aqueous [La(C2H4O7P2)(H2O)5]⁻, distorted dodecahedral, singlet, ligand bound by 3 phosphoryl O, protonated at alcohol O; ligand, in any protonation state: 1-hydroxyethane-1,1-diphosphonate
functional: B3LYP-D4/C-PCM with no outer waters
highest harmonic vibrational frequency: 3839 cm⁻¹

aqueous [PO(OH)3], tetrahedral, singlet
functional: B3LYP-D4/C-PCM with no outer waters
highest harmonic vibrational frequency: 3746 cm⁻¹